crystal, case, method, remark, energy (enthalpy) relative to AcBbA BcCaB stacking [meV per unit cell], interlayer spacing between the facing atomic planes [Å]
bilayer of α-In2Se3 (fourfold side down) on α-In2Se3 (fourfold side up) midway between AcBbA BcCaB and AcBbA CaAbC stacking, "under a normal load of 4 GPa, stacking sequence read from the bottom, uppercase = anion", r2SCAN+rVV10, "not checked against measurements; a layer's own planes slip at some shifts, so it may keep its form only by symmetry", 64.50, 2.788